zinc-blende GaAs in F-43m, interstitial N, charge 0, spin 1/2, about C2v symmetry, nucleus: As with 1 N at 1.78 Å and 2 Ga at 2.41 Å, with the most spin / DD-PBE0 on HSE06 geometries / CQ(⁷⁵As): -89.8 MHz / net unpaired spin inside the atomic Voronoi polyhedron: 0.616 electrons